Simulation summary

At the DFT (r2SCAN) level, MnPt4Cu3 (R-3m) shows a ΔHf of -0.3 eV per atom. According to DFT (r2SCAN), Y2ScN3 (P-3m1) has a ΔHf of -2.0 eV per atom. According to r²SCANh, Zn5SeS4 (I-4m2) has a ΔHf of -1.0 eV per atom. According to r²SCAN+rVV10, antifluorite Li2Te (Fm-3m) has a ΔHf of -1.2 eV per atom. In experiments on it, the formation enthalpy is -85 kcal/mol (298 K). According to DFT (r2SCAN), V4Si2C (Pbam, orthorhombic) has a ΔHf of -0.6 eV per atom. According to DFT (r2SCAN), Ca3AsP2 (P-62m) has a ΔHf of -1.3 eV per atom. At the DFT (r2SCAN) level, TiFeSi (P-62m) shows a ΔHf of -0.6 eV per atom. At the DFT (r2SCAN) level, cubic Laves phase SrAl2 shows a ΔHf of -0.3 eV per atom.